## monoclinic Li2BaCdAs2 (space group No. 14)
r2SCAN+rVV10 results
crystal density: 5.08 g/cm^3
energy relative to competing phases: -12 meV atom⁻¹
cohesive energy of the solid: 3.08 eV/atom

## rhombohedral Al6PbSi4 (space group No. 167)
DFT (r2SCAN) results
crystal density: 3.98 g/cm^3
energy relative to competing phases: 325 meV atom⁻¹
cohesive energy of the solid: 3.59 eV/atom
DOS at the Fermi level: 0.41 per eV per atom

## hexagonal BaLaAgBr6 (space group No. 174)
r2SCAN+rVV10 results
crystal density: 5.35 g/cm^3
energy relative to competing phases: 22 meV atom⁻¹
cohesive energy of the solid: 4.01 eV/atom

## orthorhombic BeBrCl (space group No. 36)
r2SCAN+rVV10 results
crystal density: 3.08 g/cm^3
energy relative to competing phases: 5 meV atom⁻¹
cohesive energy of the solid: 3.64 eV/atom

## BaCa3Te4 (space group P63/mmc)
r2SCAN+rVV10 results
crystal density: 4.63 g/cm^3
energy relative to competing phases: 31 meV atom⁻¹
cohesive energy of the solid: 4.30 eV/atom

## rhombohedral NaBO2 (sodium metaborate) (space group No. 167)
DFT (PBEsol) results
crystal density: 2.51 g/cm^3
experimental value: density 2.46 g/cm³ (298 K)

## Cu3PdTaTe4 (space group P-43m)
r2SCAN+rVV10 results
crystal density: 7.50 g/cm^3
cohesive energy of the solid: 4.07 eV/atom

## Rb2MgGeBr6 (space group P21)
r2SCAN+rVV10 results
crystal density: 3.99 g/cm^3
energy relative to competing phases: 26 meV atom⁻¹
cohesive energy of the solid: 3.14 eV/atom

## TiGeO3 (space group R-3)
r2SCAN+rVV10 results
crystal density: 4.06 g/cm^3
energy relative to competing phases: 114 meV atom⁻¹
cohesive energy of the solid: 5.99 eV/atom

## cubic HfTaRe2 (space group No. 225)
DFT (r2SCAN) results
crystal density: 18.18 g/cm^3
energy relative to competing phases: 7 meV atom⁻¹
cohesive energy of the solid: 7.79 eV/atom
DOS at the Fermi level: 0.54 per eV per atom

## Na3Li3Al2F12 garnet
DFT (r2SCAN) results
crystal density: 2.83 g/cm^3
energy relative to competing phases: -8 meV atom⁻¹
cohesive energy of the solid: 4.74 eV/atom
experimental value: density 2.78 g/cm³ (cryolithionite, specific gravity)

## monoclinic TlGeBrF2 (space group No. 11)
r2SCAN+rVV10 results
crystal density: 5.60 g/cm^3
energy relative to competing phases: 61 meV atom⁻¹
cohesive energy of the solid: 3.62 eV/atom